Simulation summary

gaseous [BH2I]2
functional: PBE0-D3(BJ)
shortest B-H distance, centre to ligand: 1.186 Å
maximum B-H distance between the central atom and its ligands: 1.320 Å
B-I bond distance, center to ligand: 2.136 Å
intrinsic atomic orbital charge on the central B: -0.29 e
net Bader charge on the B center: 1.50 e
through-space distance between the two central atoms: 1.750 Å

gaseous BH2(AsH3)⁻, singlet, rearranged, anion of: (arsine)dihydridoboron
functional: ωB97X-D3(BJ)
minimum interatomic separation between B and H: 1.228 Å
B-As internuclear distance: 2.105 Å

gaseous BH3(PMe3)⁺, doublet, cation of: trihydrido(trimethylphosphine)boron
functional: ωB97X-D3(BJ)
minimum center–ligand bond length r(B–H): 1.185 Å
longest center-to-ligand B–H distance: 1.286 Å
B-P internuclear distance: 1.906 Å
H-B-H bond angle (min.): 48 degrees
largest H–B–H bond angle: 116 degrees
minimum H-B-P angle: 115 degrees

gaseous BH2OCH(CH2N(CH3)2)(CH3)
functional: PBE0-D3(BJ)
smallest B-H internuclear separation: 1.210 Å
maximum B-H bond length: 1.23 Å
bond length d(B–O): 1.45 Å
bond length d(C–O): 1.40 Å
smallest C-H internuclear separation: 1.090 Å
maximum C-H bond length: 1.10 Å